Computed values

We ran PBEsol on a substitutional Bi impurity at the Sb site in Sr2Au2Sb (Immm) (x_Bi = 16.7%) and found that its density of states within about 0.4 eV of the Fermi level is 0.490 states/eV per atom.
We ran PBEsol on S substituting for Te (site 4 of 5) in Ti3Te5 (P-1) (1 in 20) and found that its density of states within about 0.4 eV of the Fermi level is 0.655 states/eV per atom.
We ran MS0 on neutral He in an interstitial position in LaAg2O4 (I41/a) (28-atom host supercell) and found that its density of states within about 0.4 eV of the Fermi level is 0.420 states/eV per atom.
When neutral antisite Rh on the Zr sublattice in MgZrRhNi (F-43m) (32-atom host supercell) is calculated with r2SCAN, the density of states within about 0.4 eV of the Fermi level is 0.646 states/eV per atom.
When Ag2Cu (P3m1) is calculated with HISS, the density of states within about 0.4 eV of the Fermi level is 0.216 states/eV per atom.
We ran HSE06 on Zr3Sb4 (I4/mmm) and found that its density of states within about 0.4 eV of the Fermi level is 0.395 states/eV per atom.
When Ge substituting for Al (9-fold site) in Ti6Rh7Al16 (Fm-3m) (1 in 16) is calculated with r2SCAN, the density of states within about 0.4 eV of the Fermi level is 0.470 states/eV per atom.
We ran r2SCAN-L on a neutral vacancy on the S sublattice (site 5 of 5) in Pt4S5Te3 (Pm) (24-atom host supercell) and found that its density of states within about 0.4 eV of the Fermi level is 0.310 states/eV per atom.
When a substitutional Hg impurity at the Ga site in Nb4InGaB2 (P-6m2) (substitution level 1/4) is calculated with r2SCAN, the density of states within about 0.4 eV of the Fermi level is 0.330 states/eV per atom.
When a neutral vacancy on the Se sublattice (site 6 of 7) in Sn2Ge2SSe7 (P3m1) (36-atom host supercell) is calculated with rev-vdW-DF2, the density of states within about 0.4 eV of the Fermi level is 0.288 states/eV per atom.
When Sc2HfRu3 (P-3m1) is calculated with BEEF-vdW, the density of states within about 0.4 eV of the Fermi level is 0.660 states/eV per atom.
We ran HSEsol on a substitutional Cd impurity at the Al site (8-fold site) in CoNi2Cu3Al6 (Cmmm) (x_Cd = 4.17%) and found that its density of states within about 0.4 eV of the Fermi level is 0.206 states/eV per atom, its spin polarisation near the Fermi level is -5.83 %, its net spin moment of the cell is 4.072 μB and its largest spin moment on one atom is 1.287 μB.